Formula & System & Functional & Remark & Energy of the transition state less that on the clean surface, both relative to the gas [eV] \\
\hline
the reaction RuH2(PF3)4* → RuH2(PF3)3* + PF3* on Al-terminated RuAl(100) precovered with 14.9 Al per nm² & 1.61 nm² cell & RPBE//rev-vdW-DF2 & the layer is metastable; the clean surface's value is doubtful & 0.43 \\